Computed values

Q: What does r²SCAN give for monoclinic RuCoLa2O6 in P2_1/c, #14?
A: The current spin polarization along the optimal direction is 0.0 %, the maximum altermagnetic splitting ΔE_max is 0.00 eV, the average AM spin splitting is 0.000 eV and the energy of the lowest non-altermagnetic order relative to the lowest altermagnetic order is -5.6 meV per magnetic atom.

Q: What does r2SCAN+U give for LiCuCoF6 in Pc?
A: The current spin polarization along the optimal direction is 0.0 %, the maximum altermagnetic splitting ΔE_max is 0.00 eV, the average AM spin splitting is 0.000 eV and the energy of the lowest non-altermagnetic order relative to the lowest altermagnetic order is -31.7 meV per magnetic atom.

Q: What does r²SCAN give for tetragonal FeY in I4_1/amd, #141?
A: The current spin polarization along the optimal direction is 2 %, the maximum altermagnetic splitting ΔE_max is 0.60 eV, the average AM spin splitting is 0.072 eV and the energy of the lowest non-altermagnetic order relative to the lowest altermagnetic order is 46.6 meV per magnetic atom.

Task: estimate the r2SCAN+U result for monoclinic CoTeO4 in P2_1/c, #14.
Answer: current spin polarization along the optimal direction 0.0 %, maximum altermagnetic splitting ΔE_max 0.00 eV, average AM spin splitting 0.000 eV and energy of the lowest non-altermagnetic order relative to the lowest altermagnetic order -4.7 meV per magnetic atom